First-principles data

Task: estimate the LDA result for Ca-doped, O-deficient tetragonal Hf0.5Zr0.5O2 (P42/nmc) with Ca on 6.25% of cation sites and compensating vacancies on 3.12% of O sites (clamped to the polar phase's (001) plane at -2% biaxial strain, in its own lowest orientation, one quasi-random Hf15Zr15Ca2O62 cell) (remark: not checked against measurements; the tetragonal cell is distorted, and is tetragonal only on average).
Answer: shortest pseudocubic lattice parameter 4.902 Å, length of the middle pseudocubic axis 5.097 Å and longest pseudocubic lattice constant 5.133 Å

Q: What does LDA give for antipolar orthorhombic (Pbca) Hf0.5Zr0.5O2 with Gd on 12.5% of the cation sites, Ge on 6.25% of the cation sites and compensating vacancies on 3.12% of the O sites (stress-free, one quasi-random Hf13Zr13Gd4Ge2O62 cell) (remark: not checked against measurements)?
A: The shortest pseudocubic lattice parameter is 5.008 Å, the length of the middle pseudocubic axis is 5.068 Å and the longest pseudocubic lattice constant is 5.198 Å.

Q: What does PBEsol give for Al:HfO2 in the antipolar Pbca phase, 6.25 cation% Al, with compensating V_O on 1.56% of O sites (clamped to the polar phase's (001) plane at -1% biaxial strain, in its own lowest orientation, one quasi-random Hf30Al2O63 cell) (remark: not checked against measurements)?
A: The shortest pseudocubic lattice parameter is 4.948 Å, the length of the middle pseudocubic axis is 5.043 Å and the longest pseudocubic lattice constant is 5.167 Å.

Q: What does r2SCAN give for ZrO2 with the monoclinic P21/c structure, N incorporated on 3.12% of anion sites, O-site vacancies (1.56%) providing charge compensation (stress-free, Zr32O61N2 cell) (remark: not checked against measurements)?
A: The shortest pseudocubic lattice parameter is 5.164 Å, the length of the middle pseudocubic axis is 5.223 Å and the longest pseudocubic lattice constant is 5.334 Å.